Calculated properties

HfNb₃Al₂C₂ in P3m1, no. 156 by r2SCAN -> V/N 15.0 Å³/atom
Ce₃PuO₈ in Cmmm, no. 65 by r2SCAN+U -> V/N 13.3 Å³/atom
Na₃Cr₂PuS₆ in C2/m, no. 12 by r2SCAN -> V/N 19.8 Å³/atom
Y₂ZrCu₆ in P6/mmm, no. 191 by r2SCAN -> V/N 17.1 Å³/atom